4H-SiC (P63mc), interstitial Pt, 4H polytype, charge -2, atom: Pt with 3 C at 2.03 to 2.38 Å and 5 Si at 2.15 to 2.57 Å, part of the defect by r²SCAN ΔSCF (remark: such values missed their lab check, which had only other elements) => Pt 4f BE shift referenced to the Pt_i defect with charge 0 -1.30 eV, Pt 4f BE shift due to initial-state effects, relative to the Pt_i defect at q = 0 -1.31 eV, core-hole screening contribution to the Pt 4f binding-energy shift with respect to the platinum interstitial with charge 0 0.01 eV